With r²SCAN, we obtain for BrNaO3 (R3m) a reciprocal of the direction-averaged inverse hole effective mass of 0.971 m_e.